First-principles data

Within HISS+SOC, O1 S1 Sb2 Se1 in C2/m is found to have a calculated VBM–CBM gap of 1.84 eV.

Within HSE06, a (101)-oriented surface of Rh2 Ta1 in I4_1/amd (7.6 Å slab) (remark: doubtful: it includes the strain energy of another functional's geometry) is found to have a specific surface energy of 2.90 J m-2.

Sc substituting for Hf (3-fold site) in Hf5Co2Sb in Fmmm (1 in 20) was studied in PET-OMAD-S (machine-learned potential), where its substitution energy E_sub equals -0.08 eV.

Within HSE06, Hf2SnGeO8 in Cmm2 is found to have a calculated largest spacing between adjacent energy levels near the Fermi level of 4.360 eV and a calculated energy separation between the highest filled and lowest empty states of 4.360 eV.